First-principles data

Compound; System; Method; Remark; Result
amorphous mixed oxide of indium, gallium and zinc in the atomic proportions 2:3:1; O atom (bonded to 1 In, 1 Ga and 1 Zn at 1.82 to 2.08 Å), quenched structure 8, no defects; r2SCAN with semicore states; "such values missed their lab check; a learned potential made the glass"; ¹⁷O C_Q 5.47 MHz
Ga₂O₃ with an amorphous structure; "O atom (bonded to 3 Ga; 3.62 Å from the defect) at an O vacancy (charge +2; the missing O was bonded to 3 Ga; nearest metals Ga at 2.3 Å, Ga at 2.3 Å, Ga at 2.5 Å, Ga at 3.1 Å and Ga at 3.1 Å)"; r²SCAN; "such values missed their lab check; a learned potential made the glass"; "¹⁷O C_Q 3.42 MHz; asymmetry parameter η of the electric field gradient tensor 0.24"
a-GaZnO (Ga:Zn = 1:5); O atom (bonded to 1 Ga and 2 Zn at 1.84 to 1.96 Å), quenched structure 5, no defects; r2SCAN with semicore states; "such values missed their lab check; a learned potential made the glass"; ¹⁷O C_Q 4.06 MHz
amorphous In-Ga-Zn oxide (In:Ga:Zn = 1:1:2); "O atom (bonded to 3 In and 1 Zn; 2.66 Å from the defect) at interstitial H (charge +1; as a hydroxyl; nearest metals Zn at 2.4 Å, In at 2.6 Å, In at 2.7 Å, Zn at 2.9 Å and Zn at 3.0 Å)"; r²SCAN; "such values missed their lab check; a learned potential made the glass"; "¹⁷O C_Q 2.49 MHz; asymmetry parameter η of the electric field gradient tensor 0.31"
amorphous mixed oxide of indium, gallium and zinc in the atomic proportions 2:1:3; "O atom (bonded to 2 In and 2 Zn; 2.46 Å from the defect) at an O vacancy with one H 2.2 Å away (charge -1; as H on metal; the missing O was bonded to 1 Ga and 2 Zn; the metals nearest to the vacant site are In at 1.6 Å, In at 1.8 Å, Ga at 2.5 Å, Zn at 2.6 Å and Zn at 3.2 Å)"; HSE06 on r2SCAN geometries; "such values missed their lab check; a learned potential made the glass; the structure isn't a minimum in HSE06; metals trap two of the electrons, and in HSE06 such forms are almost never as stable as charge +1; includes a lasting rearrangement of the glass"; ¹⁷O C_Q 1.09 MHz
a-InZnO (In:Zn = 5:1); O atom (bonded to 3 In at 2.13 to 2.17 Å), quenched structure 6, no defects; r2SCAN with semicore states; "such values missed their lab check; a learned potential made the glass"; ¹⁷O C_Q 3.06 MHz
a-InZnO (In:Zn = 2:1); O atom (bonded to 3 In and 1 Zn at 2.03 to 2.20 Å), quenched structure 8, no defects; r2SCAN with semicore states; "such values missed their lab check; a learned potential made the glass"; ¹⁷O C_Q -2.60 MHz
a-GaZnO (Ga:Zn = 1:1); "O atom (bonded to 1 Ga and 2 Zn; 2.50 Å from the defect) at interstitial H (charge +1; as a hydroxyl; nearest metals Ga at 2.4 Å, Zn at 2.6 Å, Ga at 3.2 Å, Zn at 3.4 Å and Zn at 3.6 Å)"; HSE06 on r2SCAN geometries; "such values missed their lab check; a learned potential made the glass; includes a lasting rearrangement of the glass"; ¹⁷O C_Q 4.07 MHz
amorphous mixed oxide of indium, gallium and zinc in the atomic proportions 5:1:3; "O atom (bonded to 2 In and 2 Zn; 3.48 Å from the defect) at interstitial H (charge -1; as a hydroxyl; nearest metals Zn at 2.3 Å, In at 2.6 Å, Ga at 2.8 Å, In at 2.9 Å and Zn at 3.0 Å)"; HSE06 on r2SCAN geometries; "such values missed their lab check; a learned potential made the glass; it may ionize in a larger cell; metals trap two of the electrons, and in HSE06 such forms are almost never as stable as charge +1"; ¹⁷O C_Q 4.17 MHz
a-InGaZnO₄ (cooling rate 3 K/ps); "O atom (bonded to 2 In, 1 Ga and 1 Zn; to 2 In and 1 Ga without the defect; 3.72 Å from the defect) at interstitial H (charge +1; as a hydroxyl; nearest metals Zn at 2.3 Å, Zn at 2.4 Å, Zn at 2.5 Å, Ga at 2.6 Å and In at 2.9 Å)"; r²SCAN; "such values missed their lab check; a learned potential made the glass; includes a lasting rearrangement of the glass"; "¹⁷O C_Q -1.56 MHz; asymmetry parameter η of the electric field gradient tensor 0.83"
a-InZnO (In:Zn = 1:1); O atom (bonded to 2 In and 2 Zn at 2.00 to 2.17 Å), quenched structure 7, no defects; LAK on r2SCAN geometries; "such values missed their lab check; a learned potential made the glass"; ¹⁷O C_Q -2.29 MHz
amorphous mixed oxide of indium, gallium and zinc in the atomic proportions 1:3:6; O atom (bonded to 2 Ga and 1 Zn at 1.84 to 2.01 Å), quenched structure 5, no defects; r2SCAN with semicore states; "such values missed their lab check; a learned potential made the glass"; ¹⁷O C_Q 5.43 MHz
a-GaZnO (Ga:Zn = 5:1); "O atom (bonded to 2 Ga; to 3 Ga without the defect; 2.68 Å from the defect) at an O vacancy holding one H (charge +1; as H on metal; the missing O was bonded to 3 Ga; nearest metals Ga at 1.8 Å, Ga at 2.3 Å, Ga at 3.1 Å, Zn at 3.1 Å and Ga at 3.5 Å)"; LAK on r2SCAN geometries; "such values missed their lab check; a learned potential made the glass"; ¹⁷O C_Q 5.54 MHz
amorphous mixed oxide of indium, gallium and zinc in the atomic proportions 3:2:1; "O atom (bonded to 2 In and 1 Ga; 3.67 Å from the defect) at an O vacancy (charge 0; the missing O was bonded to 2 In and 1 Ga; nearest metals In at 1.5 Å, In at 1.8 Å, Ga at 2.2 Å, In at 3.6 Å and Ga at 3.7 Å)"; HSE06 on r2SCAN geometries; "such values missed their lab check; a learned potential made the glass; the structure isn't a minimum in HSE06; the sign means little, as η is near 1"; ¹⁷O C_Q -3.38 MHz
a-InGaO (In:Ga = 1:1); O atom (bonded to 1 In and 2 Ga at 1.86 to 2.20 Å), quenched structure 8, no defects; LAK on r2SCAN geometries; "such values missed their lab check; a learned potential made the glass"; ¹⁷O C_Q 4.17 MHz
a-InGaO (In:Ga = 3:1); "O atom (bonded to 3 In and 1 Ga; 2.92 Å from the defect) at an O vacancy (charge 0; the missing O was bonded to 4 In; nearest metals In at 1.7 Å, In at 2.3 Å, In at 2.6 Å, In at 2.7 Å and Ga at 2.9 Å)"; LAK on r2SCAN geometries; "such values missed their lab check; a learned potential made the glass; it may ionize in a larger cell"; ¹⁷O C_Q 2.50 MHz
amorphous mixed oxide of indium, gallium and zinc in the atomic proportions 1:4:1; "O atom (bonded to 1 In and 2 Ga; 3.52 Å from the defect) at an O vacancy holding one H (charge +1; as H on metal; the missing O was bonded to 1 In and 2 Ga; nearest metals Ga at 2.0 Å, In at 2.1 Å, Ga at 2.2 Å, Ga at 3.1 Å and In at 3.6 Å)"; r²SCAN; "such values missed their lab check; a learned potential made the glass"; "¹⁷O C_Q 4.99 MHz; asymmetry parameter η of the electric field gradient tensor 0.41"
a-InGaO (In:Ga = 1:5); O atom (bonded to 2 In and 1 Ga at 1.88 to 2.15 Å), quenched structure 3, no defects; LAK on r2SCAN geometries; "such values missed their lab check; a learned potential made the glass"; ¹⁷O C_Q 5.03 MHz
a-InZnO (In:Zn = 1:3); "O atom (bonded to 5 Zn; to 4 Zn without the defect; 2.65 Å from the defect) at interstitial H (charge -1; as H on metal; nearest metals Zn at 1.7 Å, Zn at 1.8 Å, Zn at 2.4 Å, Zn at 3.0 Å and Zn at 3.3 Å)"; LAK on r2SCAN geometries; "such values missed their lab check; a learned potential made the glass; it may ionize in a larger cell; usually not the lowest form at this charge"; ¹⁷O C_Q -2.71 MHz
a-InGaO (In:Ga = 1:2); O atom (bonded to 1 In and 2 Ga at 1.85 to 2.10 Å) (the lower in coupling of 2 such), quenched structure 7, no defects; LAK on r2SCAN geometries; "such values missed their lab check; a learned potential made the glass"; ¹⁷O C_Q 4.89 MHz
amorphous mixed oxide of indium, gallium and zinc in the atomic proportions 3:1:2; "O atom (bonded to 1 In, 1 Ga and 2 Zn; 2.89 Å from the defect) at an O vacancy (charge +2; the missing O was bonded to 1 In, 2 Ga and 1 Zn; nearest metals Zn at 2.2 Å, Ga at 2.3 Å, Ga at 2.4 Å, In at 2.5 Å and Zn at 3.4 Å)"; r²SCAN; "such values missed their lab check; a learned potential made the glass"; "¹⁷O C_Q -2.88 MHz; asymmetry parameter η of the electric field gradient tensor 0.47"
amorphous mixed oxide of indium, gallium and zinc in the atomic proportions 1:3:2; "O atom (bonded to 2 Ga and 1 Zn; 3.46 Å from the defect) at interstitial H (charge +1; as a hydroxyl; nearest metals Ga at 2.5 Å, Ga at 2.5 Å, Ga at 3.3 Å, Zn at 3.4 Å and Ga at 3.5 Å)"; LAK on r2SCAN geometries; "such values missed their lab check; a learned potential made the glass"; ¹⁷O C_Q 5.32 MHz
amorphous mixed oxide of indium, gallium and zinc in the atomic proportions 5:1:6; "O atom (neighbours Zn at 1.93 Å (which has 4 O), In at 2.13 Å (6 O), In at 2.20 Å (5 O); 2.59 Å from the defect) at interstitial H (charge -1; as H on metal; nearest metals In at 1.9 Å, In at 2.1 Å, Zn at 2.7 Å, Zn at 2.9 Å and In at 3.1 Å)"; LAK on r2SCAN geometries; "such values missed their lab check; a learned potential made the glass; usually not the lowest form at this charge"; "¹⁷O C_Q 2.12 MHz; asymmetry parameter η of the electric field gradient tensor 0.48"
a-InGaO (In:Ga = 2:1); "O atom (bonded to 3 In and 1 Ga; 3.79 Å from the defect) (the lower in coupling of 2 such) at interstitial H (charge +1; as a hydroxyl; nearest metals In at 2.5 Å, In at 2.6 Å, In at 2.8 Å, Ga at 2.8 Å and In at 3.1 Å)"; HSE06 on r2SCAN geometries; "such values missed their lab check; a learned potential made the glass; the sign means little, as η is near 1"; ¹⁷O C_Q -1.85 MHz